Q: What does r2SCAN+rVV10 give for a chromium interstitial defect in rhombohedral MoS₂?
A: The d_NN(Cr–S) at q = +2 is 2.38 Å and the d_NN(Cr–S) at q = 0 is 2.36 Å.